| Crystal | Space group | Functional | DOS within ~0.2 eV of E<sub>F</sub> [states/eV per atom] | avg. Fermi velocity v<sub>F</sub> [10⁵ m/s] | Electron spin polarization in an energy window around E<sub>F</sub> [%] | Largest local spin magnetic moment μ<sub>spin</sub> [μB] |
|---|---|---|---|---|---|---|
| cubic MnPt<sub>2</sub>Sn | Fm-3m | MS2 | 0.430 | 7.742 | -12.35 | 3.919 |